{"compound": "OH-terminated α-cristobalite SiO2(101) with 4.9 single Si-OH groups per nm²", "system": "band of the rock of CH3 bonded to Si (the highest in wavenumber of 3 such; 3 modes per cell) at the reacting site before the step O-SiMe3* + HfCl4 → O-HfCl3* + SiMe3Cl (earlier: SiMe3(NMe2) binds at O-H and loses NMe2 as HNMe2), 1.6 nm² supercell", "method": "PBEsol", "remark": "not checked against measurements; rough, from few k-points", "integrated IR absorption intensity per cell, summed over both in-plane polarisations [km/mol]": 370}
{"compound": "diffusion of the interstitial H along the coincidence interface of NiAl(110) with O-terminated α-quartz SiO2(0001)", "system": "15:8 lattice match, 30° rotation, strains of 2.9% and 0.8% in SiO2", "method": "RPBE", "remark": "the same calculation in r2SCAN missed its lab check; an idealized interface; some host atoms leave their sites in the lowest form", "ΔE_seg (reference: same defect in bulk NiAl, negative = segregation favored) [eV]": -1.36}
{"compound": "wurtzite GaN", "system": "Hg_Ga defect, charge +1, spin 1, about Cs symmetry, nucleus: N with 3 Ga at 1.95 to 1.96 Å and 1 Hg at 2.29 Å, with the most spin, mean of 2 alike", "method": "HSE06", "isotropic hyperfine parameter A_iso of ¹⁴N [MHz]": 10.2, "dipolar hyperfine coupling T of ¹⁴N (A∥ = A_iso + 2T) [MHz]": 13.1, "e²Qq/h (¹⁴N) [MHz]": 4.16, "η_EFG": 0.07, "spin density integrated over the atom's Voronoi cell [electrons]": 0.556, "l = 0 projected spin population in the atom's PAW sphere [electrons]": 0.015}
{"compound": "clean (101)-oriented anatase-type TiO2 surface", "system": "N atom (in C8H24N4Ta; bonded to 2 C and Ta, and to Ti of the surface; one of 3 alike) of the adsorbed product of the step Ta(NMe2)5 → Ta(NMe2)4* + NMe2*, surface coverage 0.86 nm⁻²", "method": "PBEsol ΔSCF on r2SCAN+rVV10 geometries", "remark": "not checked against measurements; the product may have lower forms", "nitrogen 1s core-level binding-energy shift relative to N bonded to 2 C and Ta in gaseous Ta[N(CH3)2]5, mean of 5 atoms of this kind [eV]": 0.73}
{"compound": "gas-phase dissociative electron attachment e⁻ + Si(OMe)3(dmae) → Si(OMe)3 + dmae⁻", "system": "dmae: 2-dimethylaminoethoxo", "method": "B2GP-PLYP-D3(BJ)//ωB97X-D3(BJ)", "remark": "not checked against measurements", "reaction threshold energy from thermochemistry at 0 K [eV]": 3.58}
{"compound": "non-crystalline In–Ga–Zn oxide with [In]:[Ga]:[Zn] = 2:1:3", "system": "In atom (bonded to 5 O at 2.09 to 2.22 Å), defect-free, melt-quenched sample 3", "method": "HSE06 on r2SCAN geometries", "remark": "such values missed their lab check, which had only other elements; a learned potential made the glass", "¹¹⁵In NQCC (C_Q) [MHz]": 72}
{"compound": "the gas-phase ligand exchange Cu(iPr-amd) + BCl3 → CuCl + BCl2N(C(CH3)(NCH(CH3)2))(CH(CH3)2)", "system": "iPr-amd: N,N'-diisopropylacetamidinate", "method": "ωB97X-D3(BJ)", "internuclear separation of the reacting Cu–N bond in the first reactant [Å]": 2.02, "Mayer bond order (MBO) of the reactive Cu–N bond in the first reactant": 0.97, "Hirshfeld atomic charge on copper in reactant 1 [e]": 0.36, "R_B–Cl (reacting bond in reactant 2) [Å]": 1.74, "Mayer bond order of the reacting B-Cl bond in the second reactant": 1.33, "boron partial charge in reactant 2 (Hirshfeld scheme) [e]": 0.16}
{"compound": "amorphous indium gallium oxide with an atomic In:Ga ratio of 1:1", "system": "O atom (neighbours Ga at 1.85 Å (which has 5 O), Ga at 1.97 Å (4 O), In at 2.17 Å (5 O), In at 2.54 Å (6 O); 2.48 Å from the defect) at an O vacancy holding two H (charge 0; as two H on metals; the missing O was bonded to 2 In and 2 Ga; nearest metals Ga at 2.2 Å, Ga at 2.2 Å, In at 2.3 Å, In at 2.8 Å and In at 3.4 Å)", "method": "r2SCAN", "remark": "such values missed their lab check; a learned potential made the glass; the sign means little, as η is near 1", "¹⁷O quadrupole coupling constant (C_Q) [MHz]": -1.87, "quadrupolar asymmetry": 0.98}